| Formula | Space group | System | Functional | Distance from the Re atom to its nearest neighbour, P (charge -1) [Å] | Displacement of the Re atom from the lattice site (charge -1) [Å] |
|---|---|---|---|---|---|
| InAl3P4 | P-43m | Re(In), ordered alloy | r2SCAN meta-GGA | 2.34 | 0.07 |